Compound	Space group	Functional	Softest optical mode frequency at q = 0 (negative if unstable) [cm⁻¹]
Au1 Ni1 Sn6	C2/m	DFT-PBEsol	32.88